DFT results

mu-Co6Nb7, (0001) biaxial strain, ε_∥ = +4.5%, ε_⊥ = 0
functional: PET-MAD-S 1.6 (machine-learned potential)
ΔE vs. the undeformed cell: 76.45 meV per atom
average in-plane normal stress (+ tensile, − compressive): 18.28 GPa

NaBaTiBiO6 (F-43m), +2% uniaxial strain along [001], other dimensions held
functional: PET-OMAD-S (machine-learned potential)
ΔE vs. the undeformed cell: 4.137 meV per atom
longitudinal stress in uniaxial tension (+) or compression (−): 4.863 GPa

AlGa3Li4O8 (P1, No. 1), under biaxial strain of -1.2% in the (001) plane
functional: PET-OMAD-S+D3(BJ) (machine-learned potential)
ΔE vs. the undeformed cell: 1.539 meV per atom
average in-plane normal stress (+ tensile, − compressive): -1.951 GPa

tetragonal barium metatitanate (P4mm, No. 99), under biaxial strain of +1% in the (110) plane
functional: BLYP
remark: doubtful: it relaxed to a cell whose proportions differ from the given one's by over 8%
ΔE vs. the undeformed cell: 1.472 meV per atom
average in-plane normal stress (+ tensile, − compressive): 1.831 GPa

Al3InO6 (R3, No. 146), under biaxial strain of +1.5% in the (10-10) plane
functional: PET-MAD-S 1.6+D3(BJ) (machine-learned potential)
ΔE vs. the undeformed cell: 5.384 meV per atom
average in-plane normal stress (+ tensile, − compressive): 6.035 GPa

Fe3NRh (Pm-3m, No. 221), (111) biaxial strain, ε_∥ = +1.6%, ε_⊥ = 0
functional: DFT (PBE)
remark: doubtful
ΔE vs. the undeformed cell: 7.253 meV per atom
average in-plane normal stress (+ tensile, − compressive): 6.277 GPa

Al4GaP4Sb (Cm, No. 8), under biaxial strain of -3% in the (001) plane
functional: PET-OMAD-S (machine-learned potential)
ΔE vs. the undeformed cell: 14.05 meV per atom
average in-plane normal stress (+ tensile, − compressive): -3.562 GPa

PtSe4Zr (P2/c, No. 13), under biaxial strain of -0.5% in the (100) plane
functional: PET-MAD-S 1.6+D3(BJ) (machine-learned potential)
ΔE vs. the undeformed cell: 0.306 meV per atom
average in-plane normal stress (+ tensile, − compressive): -0.431 GPa